First-principles data

(101)-oriented BaBi2Mg2 surface (I4/mmm), 4.4-Å-thick slab by HISS -> calculated E_g^dir 1.278 eV